CrNbCN (No. 123), O incorporated on the N sublattice (O$_{N}$), 1/8 substitution by HSE06 hybrid DFT -> average DOS within approximately ±0.4 eV of the Fermi level 0.259 states/eV per atom, total spin moment m$_s$ of the cell 0.000 μB, maximum spin magnetic moment on a single atom 2.919 μB
P$_2$S$_7$ (No. 2), neutral S-site vacancy (V$_{S}$) (site 1 of 7), 36-atom simulation cell, P-rich chemical potentials by r²SCAN+D4 (remark: doubtful: it includes the strain energy of another functional's geometry) -> energy of formation 1.29 eV
TiTaRu$_2$ (No. 65), Mn incorporated on the Ru sublattice (Mn$_{Ru}$) (site 1 of 2), 1/12 substitution by HSE06 hybrid DFT -> average DOS within approximately ±0.4 eV of the Fermi level 0.477 states/eV per atom
Y$_2$Pd$_2$Cu$_3$(100) surface (No. 12), film thickness 8.9 Å by r2SCAN meta-GGA -> mean nearest-neighbour distance 2.576 Å, distance between the top and bottom atomic planes of the slab 6.944 Å, separation of the closest pair of atoms 2.444 Å
Y$_3$Pt$_2$Si$_3$ (No. 63) by GGA-PBEsol -> average DOS within approximately ±0.4 eV of the Fermi level 0.432 states/eV per atom
TiTaNbMo6 (Fmm2), (010) surface, 13.3 Å film by HSE06 hybrid DFT -> calculated E$_g$ 0.00 eV
Hf3InN2 (P63/mmc), Cd substituting for In, 1 in 6 by GGA-PBEsol -> substitution energy 0.59 eV
CaCu$_2$AlS$_4$ (No. 121), Cd incorporated on the Al sublattice (Cd$_{Al}$), 1/4 substitution by r2SCAN meta-GGA -> average DOS within approximately ±0.4 eV of the Fermi level 0.348 states/eV per atom
Cu2ZnGeTe4 (I-42m), Ga substituting for Cu, 1 in 8 by HSE06 hybrid DFT -> calculated HOMO-LUMO energy gap ΔE$_{HL}$ 0.000 eV
K2LaO6Ru (#225), neutral point defect V_O, 30-atom cell, from the pure elements by GGA-PBEsol -> energy of formation 1.06 eV
wurtzite boron phosphide (No. 186), Se incorporated on the B sublattice (Se$_{B}$), 1/36 substitution by HSE06 hybrid DFT (remark: doubtful) -> calculated largest E$_g$ near the Fermi energy 0.229 eV; vs experiment: undoped BP (adamantine, F-43m): band gap = 2.0 eV (300 K)
Nb$_8$Ru (No. 139) by PET-OMat-S (machine-learned potential) -> VRH shear modulus G 37.85 GPa, aggregate Young's modulus Y (VRH) 106.4 GPa, C11 277.8 GPa, C12 139.8 GPa, C13 142.6 GPa, C33 277.4 GPa